GeSi2O6 [C2, No. 5], +2.4% strain applied along the [001] axis | PBEsol (remark: doubtful) | shortest distance from Ge to its first shell of neighbours 1.741 Å | longest distance from Ge to its first shell of neighbours 1.745 Å
PtNiGe2 [P21/m] | PBE | shortest distance from Ge to its first shell of neighbours 2.358 Å | longest distance from Ge to its first shell of neighbours 2.866 Å
B12GeC2 [Cm, No. 8] | PBEsol | shortest distance from Ge to its first shell of neighbours 1.967 Å | longest distance from Ge to its first shell of neighbours 2.115 Å
GeSi3 [C2, No. 5] | PBEsol | shortest distance from Ge to its first shell of neighbours 2.385 Å | longest distance from Ge to its first shell of neighbours 2.469 Å
CdGeN2 [P3m1, No. 156], biaxially strained by +3% in the (0001) plane | PBE (remark: doubtful) | shortest distance from Ge to its first shell of neighbours 1.797 Å | longest distance from Ge to its first shell of neighbours 1.797 Å
Sc2GeSiO7 [Cm, No. 8] | PBEsol | shortest distance from Ge to its first shell of neighbours 1.746 Å | longest distance from Ge to its first shell of neighbours 1.756 Å
Pt2Pd2GeSi3 [Pm, No. 6] | LDA | shortest distance from Ge to its first shell of neighbours 2.489 Å | longest distance from Ge to its first shell of neighbours 2.869 Å
GeCTe4 [C2, No. 5] | PBE | shortest distance from Ge to its first shell of neighbours 2.629 Å | longest distance from Ge to its first shell of neighbours 2.748 Å
Sn2GeSiO8 [P2/m] | PBEsol | shortest distance from Ge to its first shell of neighbours 1.888 Å | longest distance from Ge to its first shell of neighbours 1.927 Å
SnGeSi2O8 [P2/m, No. 10] | PBEsol | shortest distance from Ge to its first shell of neighbours 1.892 Å | longest distance from Ge to its first shell of neighbours 1.923 Å
SnGeSi4N8 [Pm, No. 6] | PBE | shortest distance from Ge to its first shell of neighbours 1.870 Å | longest distance from Ge to its first shell of neighbours 1.902 Å
Ge5Si9 [Cm] | PBE | shortest distance from Ge to its first shell of neighbours 2.421 Å | longest distance from Ge to its first shell of neighbours 2.490 Å
NaGeNO [Pca2_1, No. 29], [001], [010] shear strain component = +4.5% | PBEsol (remark: doubtful) | shortest distance from Ge to its first shell of neighbours 1.750 Å
GeSi3O8 [P2/m, No. 10] | PBE | shortest distance from Ge to its first shell of neighbours 1.861 Å | longest distance from Ge to its first shell of neighbours 1.955 Å
Sc2GeHfO7 [Cm, No. 8] | r2SCAN | shortest distance from Ge to its first shell of neighbours 1.722 Å | longest distance from Ge to its first shell of neighbours 1.796 Å
WMoGeSi3 [Cm] | PBEsol | shortest distance from Ge to its first shell of neighbours 2.615 Å | longest distance from Ge to its first shell of neighbours 2.669 Å
HfZrGe4Si2O16 [C2/m] | PBEsol | shortest distance from Ge to its first shell of neighbours 1.889 Å | longest distance from Ge to its first shell of neighbours 1.924 Å
Pb5Ge3O8 [Cm, No. 8] | rev-vdW-DF2 | shortest distance from Ge to its first shell of neighbours 1.896 Å | longest distance from Ge to its first shell of neighbours 1.966 Å
Mg2GeSnO6 [Cc, No. 9] | r2SCAN | shortest distance from Ge to its first shell of neighbours 1.740 Å | longest distance from Ge to its first shell of neighbours 1.807 Å
GeSi9 [Cm, No. 8] | PBEsol | shortest distance from Ge to its first shell of neighbours 2.386 Å | longest distance from Ge to its first shell of neighbours 2.398 Å
GeSi5 [C2/m, No. 12] | LDA | shortest distance from Ge to its first shell of neighbours 2.368 Å | longest distance from Ge to its first shell of neighbours 2.393 Å
Ge5Si3 [Cm, No. 8] | PBE | shortest distance from Ge to its first shell of neighbours 2.412 Å | longest distance from Ge to its first shell of neighbours 2.508 Å
ScTaPb2Ge2 [C2] | PBE | shortest distance from Ge to its first shell of neighbours 2.822 Å | longest distance from Ge to its first shell of neighbours 2.943 Å
GeSc2SeTe3 [Imm2], -1.6% uniaxial strain along [010] | r2SCAN (remark: doubtful) | shortest distance from Ge to its first shell of neighbours 2.865 Å | longest distance from Ge to its first shell of neighbours 2.959 Å